Q: What does r2SCAN+SOC give for BiGaTe in Pm, #6?
A: The SOC-induced valence-band spin splitting is 120 meV, the valence-band spin-splitting constant is 2.2 eV Å and the conduction band spin-splitting energy is 210 meV.

Q: What does r2SCAN shifted to the HSE06 gap give for DyMoO4F in P21/c (remark: 4f levels left out)?
A: The direct absorption onset at α = 1 μm⁻¹ is 5.39 eV, the calculated E_onset − E_g is 0.12 eV, the direct absorption onset at α = 10 μm⁻¹ is 5.45 eV, the absorption coefficient at 589 nm from direct transitions is 0.00 per μm and the theoretical maximum power conversion efficiency of a 0.5 μm thick solar cell from direct absorption is 0.0 %.

Task: estimate the r2SCAN+rVV10 result for PaSe5 in Cmcm, #63.
Answer: cell volume per atom 30.1 A^3/atom

Task: estimate the DFT-r2SCAN result for Mg8Ga2Ge in C2/m.
Answer: average Bader volume of Mg 9.8 Å3, average Bader volume of Ga 50.7 Å3 and average Bader volume of Ge 49.8 Å3

Task: estimate the DFT-r2SCAN result for V3Cr in R-3m.
Answer: ΔE_f 0.01 eV/atom

Q: What does DFT-r2SCAN give for LaAu3 in Fm-3m, #225?
A: The bulk modulus K is 91 GPa.

Task: estimate the DFT-r2SCAN result for YbCuAl2 in R-3m, #166 (remark: metallic, and in good metals electrons carry most of the heat).
Answer: B/G 1.47, P-wave velocity V_P 4.86 km/s, transverse acoustic velocity 2.90 km/s, average elastic wave velocity v_m 3.21 km/s, θ_Debye 366 K and κ_ph,min 0.87 W/m-K

Q: What does r2SCAN+U give for Eu3MnO6 in R-3?
A: The total magnetic moment per atom is 1.90 μB per atom.

Q: What does DFT-HSE06 give for Pb2Mn(BO3)2 in C2/m, #12?
A: The calculated energy band gap is 3.02 eV.

Q: What does r2SCAN+SOC give for Cs2TcBr5Cl in I4mm, #107?
A: The magnetocrystalline anisotropy constant is 0.34 MJ/m³ and the magnetocrystalline anisotropy energy is 0.62 meV per magnetic atom.

Q: What does r2SCAN+U shifted to the HSE06 gap give for Sr9Ni7O21 in R-3c, #167?
A: The ordinary refractive index at 589 nm is 2.35 and the RI at 589 nm (along c) is 2.56.

Q: What does DFT-r2SCAN give for Ag6IF12 in R-3, #148?
A: The magnetisation μ_0M is 0.038 T and the spin polarization at the Fermi level is -92 %.

Task: estimate the DFT-r2SCAN result for Sr4Zr3O10 in I4/mmm, #139.
Answer: shear modulus G 83.7 GPa, modulus of elasticity in tension 211 GPa, Poisson ratio (ν) 0.26, density ρ 5.19 g cm⁻³, hydrostatic bulk modulus 147 GPa and universal anisotropy index (5G_V/G_R + K_V/K_R − 6) 0.28

Task: estimate the DFT-HSE06 result for CsRbTiS3 in C2/m, #12.
Answer: calculated minimum direct band gap 2.55 eV and calculated band-gap energy (incl. SOC) 2.54 eV

Q: What does DFT-HSE06 give for Rb2CaThO4 in P2/m, #10?
A: The calculated energy band gap is 4.59 eV.

Task: estimate the r2SCAN+rVV10 result for La2YbSe4 in I-42d.
Answer: per-atom electron population of the occupied La(5d) states 1.8, per-atom electron population of the occupied La(4f) states 0.2, barycentre of the filled part of the La 4f band referenced to the valence band edge E_v -2.94 eV, per-atom electron population of the occupied Yb(5d) states 1.5, per-atom electron population of the occupied Yb(4f) states 13.8 and barycentre of the filled part of the Yb 4f band referenced to the valence band edge E_v -0.07 eV

Task: estimate the r2SCAN+rVV10 result for TlPbTeI in R3m, #160.
Answer: CBM effective mass 0.45 mₑ

Q: What does DFT-r2SCAN give for Pd8SnTe2 in Cm, #8?
A: The nearest-neighbour Pd–Te distance is 2.61 Å and the nearest-neighbour Pd–Sn distance is 2.66 Å.

Task: estimate the DFT-r2SCAN result for ordered Zr0.5Ti0.5V2 in I-4m2, #119.
Answer: cell volume per atom 16.0 A^3/atom

Task: estimate the DFT-r2SCAN result for YNi2Al5 in Immm.
Answer: nearest-neighbour Ni–Al distance 2.29 Å and nearest-neighbour Y–Ni distance 3.10 Å

Task: estimate the DFT-r2SCAN result for ordered PdGe0.75Si0.25 in Pm, #6.
Answer: elastic stiffness constant C44 66.8 GPa, elastic stiffness constant C55 88.6 GPa, elastic stiffness constant C66 76.0 GPa, elastic stiffness constant C15 2.5 GPa, elastic stiffness constant C25 0.4 GPa and elastic stiffness constant C35 -4.1 GPa

Q: What does DFT-r2SCAN give for Ag3InF7 in Cm, #8?
A: The spin polarization of the current is -100 %.

Task: estimate the r2SCAN+rVV10 result for C12H13ClO in Cc, #9.
Answer: V_zz at the O nucleus 16.5 ×10²¹ V/m², electric field gradient asymmetry η at the oxygen nucleus 0.67, absolute value of eQV_zz/h at the oxygen nucleus 10.2 MHz, O NQR frequency ν_NQR (highest line) 2.85 MHz, V_zz at the Cl nucleus 34.8 ×10²¹ V/m² and electric field gradient asymmetry η at the chlorine nucleus 0.12

Q: What does DFT-r2SCAN give for Sc6Ni5Zn in Cmmm?
A: The imaginary dielectric function ε_2 (interband only) at 0.5 eV is 52, the imaginary dielectric function ε_2 (interband only) at 0.75 eV is 23, the imaginary dielectric function ε_2 (interband only) at 1 eV is 13, the imaginary dielectric function ε_2 (interband only) at 1.25 eV is 8.9, the imaginary dielectric function ε_2 (interband only) at 1.5 eV is 5.6 and the imaginary dielectric function ε_2 (interband only) at 2 eV is 6.6.